DFT results

Compound & Symmetry & Case & Theory & Remark & Result & measured \\
\hline
ω-Fe & P6/mmm & - & r2SCAN+SOC & - & DOS near E$_F$ (about ±0.2 eV) 0.676 states/eV per atom; maximum local spin moment 2.897 Bohr magnetons; magnitude of the largest atomic orbital magnetic moment 0.052 Bohr magnetons & Fe (γ (fcc)): ordered moment = 0.7 μB (for Fe, precipitates in fcc copper, 1.5-4.6 K, neutron diffraction) \\
Ta$_2$MoPt & Fm-3m & - & r2SCAN meta-GGA & - & DOS near E$_F$ (about ±0.2 eV) 0.976 states/eV per atom; mean Fermi velocity ⟨v$_F$⟩ 3.898 10⁵ m/s & - \\
CoPdNi$_4$ & P3m1 & - & HISS & doubtful: the cell isn't fully relaxed & DOS near E$_F$ (about ±0.2 eV) 0.279 states/eV per atom; spin polarization ratio near the Fermi energy -23.69 %; maximum local spin moment 1.992 Bohr magnetons & - \\
LaLiZn$_2$Al & Imm2 & - & DFT (PBEsol) & - & DOS near E$_F$ (about ±0.2 eV) 0.795 states/eV per atom; polycrystalline shear modulus in the Voigt-Reuss-Hill approximation 22.60 GPa; Hill-averaged Young's modulus 59.87 GPa; directionally averaged bare plasma frequency 4.083 eV; direction-averaged ρλ 12.55 10⁻¹⁶ Ω m²; Poisson's ratio (Hill) 0.325 & - \\
HfScSi & Ima2 & - & DFT (PBEsol) & - & DOS near E$_F$ (about ±0.2 eV) 1.129 states/eV per atom; polycrystalline shear modulus in the Voigt-Reuss-Hill approximation 67.68 GPa; Hill-averaged Young's modulus 169.6 GPa; Poisson's ratio (Hill) 0.253; aggregate compressional wave velocity V$_P$ 5.245 km/s; isotropic aggregate V$_S$ 3.015 km/s & - \\
SrRhGa$_6$ & P4/mmm & - & WC & - & DOS near E$_F$ (about ±0.2 eV) 0.323 states/eV per atom & - \\
full-Heusler MnFe$_2$Si & - & +0.8% biaxial strain parallel to (110) & MVS & - & DOS near E$_F$ (about ±0.2 eV) 0.935 states/eV per atom; mean Fermi velocity ⟨v$_F$⟩ 3.207 10⁵ m/s; spin polarization ratio near the Fermi energy -43.88 %; maximum local spin moment 2.711 Bohr magnetons & - \\
TaAu$_3$ & P4/mmm & - & r2SCAN+SOC & - & DOS near E$_F$ (about ±0.2 eV) 0.529 states/eV per atom; mean Fermi velocity ⟨v$_F$⟩ 6.556 10⁵ m/s & - \\
MgYPt2 & P4/mmm & - & DFT (PBEsol) & - & DOS near E$_F$ (about ±0.2 eV) 0.323 states/eV per atom; mean Fermi velocity ⟨v$_F$⟩ 6.873 10⁵ m/s; polycrystalline shear modulus in the Voigt-Reuss-Hill approximation 42.01 GPa; Hill-averaged Young's modulus 113.5 GPa; stiffness matrix element C11 158.4 GPa; stiffness matrix element C12 112.9 GPa & - \\
MoWO5 & Amm2 & - & HISS+SOC & - & DOS near E$_F$ (about ±0.2 eV) 0.223 states/eV per atom & - \\
IrCuZnAl & I-4m2 & - & HSE06 hybrid DFT & - & DOS near E$_F$ (about ±0.2 eV) 0.273 states/eV per atom; mean Fermi velocity ⟨v$_F$⟩ 9.065 10⁵ m/s; polycrystalline shear modulus in the Voigt-Reuss-Hill approximation 40.34 GPa; Hill-averaged Young's modulus 112.1 GPa; stiffness matrix element C11 235.3 GPa; stiffness matrix element C12 103.6 GPa & - \\
NbW$_2$CN$_2$ & Amm2 & - & DFT (PBEsol) & - & DOS near E$_F$ (about ±0.2 eV) 0.336 states/eV per atom; polycrystalline shear modulus in the Voigt-Reuss-Hill approximation 231.3 GPa; Hill-averaged Young's modulus 576.2 GPa; directionally averaged bare plasma frequency 4.343 eV; direction-averaged ρλ 12.76 10⁻¹⁶ Ω m²; Poisson's ratio (Hill) 0.246 & - \\
2H-VTe$_2$ & - & - & SCAN & - & DOS near E$_F$ (about ±0.2 eV) 0.149 states/eV per atom; spin polarization ratio near the Fermi energy 79.65 %; maximum local spin moment 1.333 Bohr magnetons & - \\
LaRhP & P-6m2 & - & r2SCAN meta-GGA & - & DOS near E$_F$ (about ±0.2 eV) 0.619 states/eV per atom; mean Fermi velocity ⟨v$_F$⟩ 4.465 10⁵ m/s; directionally averaged bare plasma frequency 4.423 eV; in-plane Drude plasma frequency 5.257 eV; c-axis unscreened plasma energy 1.848 eV; direction-averaged ρλ 13.47 10⁻¹⁶ Ω m² & - \\
K$_3$O$_4$Cl & I4/mmm & - & HSEsol & - & DOS near E$_F$ (about ±0.2 eV) 1.079 states/eV per atom; stiffness matrix element C11 37.53 GPa; stiffness matrix element C12 22.79 GPa; stiffness matrix element C13 6.68 GPa; stiffness matrix element C33 62.93 GPa; stiffness matrix element C44 -7.41 GPa & - \\
VW3N4 & Amm2 & on the lattice of TaW3N4 & vdW-DF-cx & - & DOS near E$_F$ (about ±0.2 eV) 0.534 states/eV per atom & - \\
ScRh$_2$NiB & P4/mmm & - & r2SCAN meta-GGA & - & DOS near E$_F$ (about ±0.2 eV) 0.056 states/eV per atom & - \\
Sc4NiIr3 & I4/mmm & - & HSE06 hybrid DFT & - & DOS near E$_F$ (about ±0.2 eV) 0.317 states/eV per atom & - \\
BaCaPdCd & R3m & - & r2SCAN meta-GGA & - & DOS near E$_F$ (about ±0.2 eV) 0.647 states/eV per atom; mean Fermi velocity ⟨v$_F$⟩ 3.878 10⁵ m/s & - \\
TiVZn4 & P4/mmm & - & HSE06 hybrid DFT & - & DOS near E$_F$ (about ±0.2 eV) 0.410 states/eV per atom; polycrystalline shear modulus in the Voigt-Reuss-Hill approximation 63.05 GPa; Hill-averaged Young's modulus 159.4 GPa; stiffness matrix element C11 196.8 GPa; stiffness matrix element C12 62.11 GPa; stiffness matrix element C13 88.47 GPa & - \\
HfTaNbC3 & Imm2 & - & DFT (PBEsol) & - & DOS near E$_F$ (about ±0.2 eV) 0.294 states/eV per atom; polycrystalline shear modulus in the Voigt-Reuss-Hill approximation 219.4 GPa; Hill-averaged Young's modulus 530.8 GPa; Poisson's ratio (Hill) 0.210; aggregate compressional wave velocity V$_P$ 7.080 km/s; isotropic aggregate V$_S$ 4.290 km/s & - \\
TaMo$_7$ & P4/mmm & - & AM05 & doubtful & DOS near E$_F$ (about ±0.2 eV) 0.495 states/eV per atom & - \\
Zr$_4$CN$_3$ & I4/mmm & - & AM05 & - & DOS near E$_F$ (about ±0.2 eV) 0.289 states/eV per atom & - \\
SnTe & Pnma & at 3 GPa & rev-vdW-DF2 & - & DOS near E$_F$ (about ±0.2 eV) 0.070 states/eV per atom & - \\